1. InY3N (Pm-3m, cubic): r²SCAN G_VRH 69.91 GPa, Hill-averaged Young's modulus 167.5 GPa, elastic stiffness constant C11 186.2 GPa, elastic stiffness constant C12 45.37 GPa, elastic stiffness constant C44 69.55 GPa, isotropic Poisson ratio (VRH) 0.198